Relaxed structures from a DFT study of the gas-phase silylation AlF3 + Si2Cl6 → Al(SiCl3)F2 + SiCl3F

They can include metastable forms and fragments. Learned potentials proposed many of the starting structures.

The reactants' complex (1 Al, 6 Cl, 3 F and 2 Si atoms, singlet), relaxed in ωB97X-D3(BJ):
12
pbc="F F F"
Al 0.327 0.022 2.332
F 1.742 -0.179 3.149
F -1.096 -0.251 3.113
F 0.334 1.158 1.108
Cl -1.771 0.155 -3.249
Si -1.05 0.703 -1.43
Cl -2.501 0.425 -0.054
Cl -0.436 2.618 -1.542
Si 0.732 -0.736 -0.997
Cl 0.389 -1.807 0.802
Cl 0.786 -2.229 -2.363
Cl 2.545 0.121 -0.87
